First-principles data

Task: estimate the LDA result for AgCu3 (001) (P4/nmm) (film 13.7 angstroms in thickness).
Answer: DOS near EF (about ±0.2 eV) 0.281 states/eV per atom

Q: What does HSE06 give for CaPd2GaGe (100) (P4/nmm) (film 6.2 angstroms in thickness)?
A: The DOS near EF (about ±0.2 eV) is 0.552 states/eV per atom.

Q: What does MS-B86bl give for V2Pd3 (100) (Cmcm) (film 13.5 angstroms in thickness)?
A: The DOS near EF (about ±0.2 eV) is 0.864 states/eV per atom, the spin polarization P close to the Fermi level is 25.68 % and the maximum local spin moment is 1.670 μ_B.

Task: estimate the vdW-DF3-opt1 result for a (100) surface slab of Pd2In3 (≈11 Å thick, In → Tl substitution at the outermost In sites).
Answer: DOS near EF (about ±0.2 eV) 0.372 states/eV per atom

Task: estimate the r²SCAN result for Zr2W2C3 (R-3m).
Answer: DOS near EF (about ±0.2 eV) 0.345 states/eV per atom

Q: What does HSEsol give for a (100) film of Ta4N5 (about 14 Å thick, with C for the outermost N)?
A: The DOS near EF (about ±0.2 eV) is 0.210 states/eV per atom.

Task: estimate the GGA-PBEsol result for a (001) surface slab of SrMgZn (thickness ≈ 8 Å, indices referred to the ordered cell).
Answer: DOS near EF (about ±0.2 eV) 0.768 states/eV per atom

Q: What does GGA-PBEsol give for LaCoIrGe2 (100) (I-4m2) (film 6.1 angstroms in thickness)?
A: The DOS near EF (about ±0.2 eV) is 0.720 states/eV per atom.

Q: What does GGA-PBEsol give for BaPdP (11-20) (P-6m2) (film 8.3 angstroms in thickness)?
A: The DOS near EF (about ±0.2 eV) is 0.683 states/eV per atom.

Task: estimate the r2SCAN+D3(BJ) result for a freestanding sheet of Sn2S2SeTe (Pm) (2-layer).
Answer: DOS near EF (about ±0.2 eV) 0.084 states/eV per atom

Task: estimate the HSE06 result for Mg5Pt6Al (001) (Immm) (film 6.2 angstroms in thickness).
Answer: DOS near EF (about ±0.2 eV) 0.315 states/eV per atom

Q: What does LDA give for Sc5GeTe4 (100) (I4/m) (film 13.7 angstroms in thickness)?
A: The DOS near EF (about ±0.2 eV) is 0.733 states/eV per atom.

Task: estimate the HSE06 result for CaCuIn2 (010) (Cmcm) (film 5.3 angstroms in thickness) (remark: doubtful: the average over energy may be far from the value at the Fermi level itself, and can even change the other way).
Answer: DOS near EF (about ±0.2 eV) 0.439 states/eV per atom

Task: estimate the GGA-PBEsol result for wilkmanite (Ni3Se4) (C2/m).
Answer: DOS near EF (about ±0.2 eV) 0.545 states/eV per atom

Task: estimate the SCAN+rVV10 result for Zr2NbAu (110) (P4/mmm) (film 4.8 angstroms in thickness) (remark: doubtful).
Answer: DOS near EF (about ±0.2 eV) 1.195 states/eV per atom

Q: What does GGA-PBEsol give for Rh6NiAl5 (010) (Cmmm) (film 12.6 angstroms in thickness)?
A: The DOS near EF (about ±0.2 eV) is 0.706 states/eV per atom, the spin polarization P close to the Fermi level is -30.77 % and the maximum local spin moment is 0.641 μ_B.

Q: What does HSE06 give for Zr6PtPd (100) (I4/mmm) (film 11.7 angstroms in thickness)?
A: The DOS near EF (about ±0.2 eV) is 0.751 states/eV per atom.

Q: What does GGA-PBEsol give for Ca2Rh2Zn (C2/c)?
A: The DOS near EF (about ±0.2 eV) is 0.688 states/eV per atom, the isotropic shear modulus μ (Hill approximation) is 27.38 GPa, the Young's modulus (Voigt–Reuss–Hill average) is 73.30 GPa, the VRH Poisson's ratio is 0.339, the vL (polycrystal) is 4.371 km s⁻¹ and the transverse elastic wave velocity in the polycrystal is 2.159 km s⁻¹.

Q: What does GGA-PBEsol give for YbFe4Ge2 (100) (P4_2/mnm) (film 3.5 angstroms in thickness) (remark: doubtful: the average over energy may be far from the value at the Fermi level itself, and can even change the other way)?
A: The DOS near EF (about ±0.2 eV) is 1.299 states/eV per atom.

Q: What does HSE06 give for the (0001) surface of VMo4 (R-3m) (13.4 Å film)?
A: The DOS near EF (about ±0.2 eV) is 0.653 states/eV per atom.

Task: estimate the GGA-PBEsol result for W2B3 (100) (Imm2) (film 6.1 angstroms in thickness).
Answer: DOS near EF (about ±0.2 eV) 0.302 states/eV per atom

Task: estimate the vdW-DF-C09 result for Ti8In (001) (I4/mmm) (film 5.9 angstroms in thickness).
Answer: DOS near EF (about ±0.2 eV) 1.264 states/eV per atom

Q: What does SCAN+rVV10 give for HfNb2Sn (010) (P2_1/m) (film 3.6 angstroms in thickness)?
A: The DOS near EF (about ±0.2 eV) is 0.986 states/eV per atom.

Task: estimate the LDA result for BaAuSn3 (100) (I4mm) (film 10.0 angstroms in thickness) (remark: doubtful).
Answer: DOS near EF (about ±0.2 eV) 0.299 states/eV per atom